BaSc4In5 (space group P4/mmm, tetragonal) was studied in r²SCAN, where its resistivity times mean free path along worst axis equals 89.8 ×10⁻¹⁶ Ω m².

Within r²SCAN, Fe2CoAl (space group Immm, orthorhombic) is found to have a resistivity times mean free path along worst axis of 13.1 ×10⁻¹⁶ Ω m² and a spin polarisation of current of 58 %.

MgAu12In3 (space group P4/mmm, tetragonal) was studied in r²SCAN, where its resistivity times mean free path along worst axis equals 10.7 ×10⁻¹⁶ Ω m².

Within r²SCAN+rVV10, Sr3Ca2LaTe6 (space group C2/m, monoclinic) is found to have a resistivity times mean free path along worst axis of 71.5 ×10⁻¹⁶ Ω m².

Within r²SCAN, BaSrCa2Zn (space group P4/mmm) is found to have a resistivity times mean free path along worst axis of 30.8 ×10⁻¹⁶ Ω m² and a spin polarisation of current of 40 %.

Zr3NiRhIrAl3 (space group P-6, hexagonal) was studied in r²SCAN, where its resistivity times mean free path along worst axis equals 58.1 ×10⁻¹⁶ Ω m².

Sc8Se3S4 (space group C2/m, monoclinic) was studied in r²SCAN, where its resistivity times mean free path along worst axis equals 32.7 ×10⁻¹⁶ Ω m².

SrRh2SnSb (space group P4/nmm, tetragonal) was studied in r²SCAN, where its resistivity times mean free path along worst axis equals 34.5 ×10⁻¹⁶ Ω m².

CaPd2In7 (space group I4/mmm) was studied in r²SCAN, where its resistivity times mean free path along worst axis equals 19.4 ×10⁻¹⁶ Ω m².

Within r²SCAN, La3Cu9In2 (space group Immm, orthorhombic) is found to have a resistivity times mean free path along worst axis of 20.9 ×10⁻¹⁶ Ω m².

Within r²SCAN, Co2Ni6Ir (space group C2/m, monoclinic) is found to have a resistivity times mean free path along worst axis of 10.7 ×10⁻¹⁶ Ω m² and a spin polarisation of current of 50 %.

Within r²SCAN, La5Pd2Ge2 (space group Cmce, orthorhombic) is found to have a resistivity times mean free path along worst axis of 38.7 ×10⁻¹⁶ Ω m².

BaCu2As4 (space group Fddd) was studied in r²SCAN, where its resistivity times mean free path along worst axis equals 47.9 ×10⁻¹⁶ Ω m².

Within r²SCAN, NdCoSi (space group P4/nmm, tetragonal) is found to have a resistivity times mean free path along worst axis of 58.9 ×10⁻¹⁶ Ω m².

Within r²SCAN, ErZnIn (space group P63/mmc, hexagonal) is found to have a resistivity times mean free path along worst axis of 18.5 ×10⁻¹⁶ Ω m².

Pd2AuIn (space group Pmma) was studied in r²SCAN, where its resistivity times mean free path along worst axis equals 20.3 ×10⁻¹⁶ Ω m².

Within r²SCAN, La3PdSn3Ge2 (space group P-62m, hexagonal) is found to have a resistivity times mean free path along worst axis of 46.7 ×10⁻¹⁶ Ω m².

Ba2Eu2BiSbO (space group I4mm, tetragonal) was studied in r²SCAN+rVV10, where its resistivity times mean free path along worst axis equals 867 ×10⁻¹⁶ Ω m² and its spin polarisation of current equals -50 %.

Within r²SCAN, YNi3Ga4 (space group P4/mmm) is found to have a resistivity times mean free path along worst axis of 13.7 ×10⁻¹⁶ Ω m².

Within r²SCAN, Ba6NiRh (space group R-3, rhombohedral) is found to have a resistivity times mean free path along worst axis of 61.3 ×10⁻¹⁶ Ω m² and a spin polarisation of current of 13 %.

Zr4C2Te (space group R-3m) was studied in r²SCAN, where its resistivity times mean free path along worst axis equals 83.3 ×10⁻¹⁶ Ω m² and its spin polarisation of current equals 27 %.

Sc3Mo (space group Pnma, orthorhombic) was studied in r²SCAN, where its resistivity times mean free path along worst axis equals 43.4 ×10⁻¹⁶ Ω m².

HfRuIr6 (space group P4/mmm) was studied in r²SCAN, where its resistivity times mean free path along worst axis equals 8.17 ×10⁻¹⁶ Ω m².

Within r²SCAN, RuSi (space group P21/c) is found to have a resistivity times mean free path along worst axis of 33.8 ×10⁻¹⁶ Ω m².

Hf2ZrCo (space group P4/mmm, tetragonal) was studied in r²SCAN, where its resistivity times mean free path along worst axis equals 13.5 ×10⁻¹⁶ Ω m² and its spin polarisation of current equals -14 %.

Ba2Sn8Bi (space group P-1, triclinic) was studied in r²SCAN, where its resistivity times mean free path along worst axis equals 38.7 ×10⁻¹⁶ Ω m².

Within r²SCAN, HoRhIn5 (space group P4/mmm, tetragonal) is found to have a resistivity times mean free path along worst axis of 24.5 ×10⁻¹⁶ Ω m².

La3Rh2Pd2Ge4 (space group Immm, orthorhombic) was studied in r²SCAN, where its resistivity times mean free path along worst axis equals 32.7 ×10⁻¹⁶ Ω m².

Within r²SCAN, Fe4AgAl5 (space group P4/mmm, tetragonal) is found to have a resistivity times mean free path along worst axis of 53.0 ×10⁻¹⁶ Ω m².

Within r²SCAN+rVV10, Sn4SbSe3 (space group I4/mmm, tetragonal) is found to have a resistivity times mean free path along worst axis of 45.0 ×10⁻¹⁶ Ω m².

MgFe2Pt9 (space group P4/mmm, tetragonal) was studied in r²SCAN, where its resistivity times mean free path along worst axis equals 29.5 ×10⁻¹⁶ Ω m².

Within r²SCAN, Sc3RuIr2Ge3 (space group Amm2, orthorhombic) is found to have a resistivity times mean free path along worst axis of 92.6 ×10⁻¹⁶ Ω m².